Simulation summary

At the r2SCAN level, AgCoSiO4 (C2221) shows a highest spin moment of any atom of 3.000 μB. According to r2SCAN, ZrTi2VSi4 (Pmmm) has a DOS within ~0.2 eV of EF of 0.521 states/eV per atom. According to r2SCAN, ordered Hg3Sb1.5As0.5 (R-3m) has a formation energy of 0.3 eV per atom. According to PBEsol, MgCdZn2S4 (Pm) has a formation energy of -1.0 eV per atom. At the PBE0 level, KLaZr2O6 (Amm2) shows a computed lowest direct bandgap of 5.885 eV. According to r2SCAN, Pt3NiO4 (R-3) has a net magnetization of 0.2 μB per atom. According to AM05, MgCu2-type ZrV2 (-3.6% biaxial (001) strain at constant perpendicular cell length) has a DOS within ~0.2 eV of EF of 1.605 states/eV per atom, an energy relative to the unstrained structure of 43.91 meV atom⁻¹ and a direction-averaged in-plane stress σip (positive for tension) of -13.37 GPa. At the MS2 level, wurtzite GaP (P63mc) shows a ΔE relative to the ZB phase of 9.18 meV atom⁻¹. According to PBE, TiNiSi2 (P4/mmm) has a DOS within ~0.2 eV of EF of 0.483 states/eV per atom and a ⟨vF⟩ of 4.244 10⁵ m/s. According to MACE-MPA-0+D3(BJ) (machine-learned potential), Sr2HfTiO6 (Amm2) (remark: without LO-TO splitting) has a highest-frequency Γ mode without LO–TO splitting of 800 cm^-1. According to PBE+U, Gd2Ru2Ga (Cmce) has a volume per atom of 21 Å3/atom. At the revTPSS level, Mn2AgZn (P4/mmm) (remark: not the ground state) shows a DOS within ~0.2 eV of EF of 0.853 states/eV per atom, a ⟨vF⟩ of 3.610 10⁵ m/s, a spin polarisation of the electronic states near the Fermi level of -63.04 % and a highest spin moment of any atom of 3.517 μB. At the r2SCAN level, Pb2BiTaO6 (P4/mmm) shows a DOS within ~0.2 eV of EF of 0.153 states/eV per atom. According to SevenNet-0+D3(BJ) (machine-learned potential), InGaS2 (P-6m2) (on the lattice of InGaSe2) has a C11 of 54.19 GPa, a C12 of 15.34 GPa, a C13 of -2.18 GPa, a C33 of -1.20 GPa and a C44 of 4.05 GPa. According to MACE-MPA-0+D3(BJ) (machine-learned potential), Cs2Sn2Cl3Br3 (P-4m2) (remark: without LO-TO splitting) has a highest-frequency Γ mode without LO–TO splitting of 225 cm^-1. At the PBEsol level, ZrTiN2 (R-3m) (-1% biaxial strain in the (0001) plane) shows a strain along the (0001) plane normal of 0.842 %.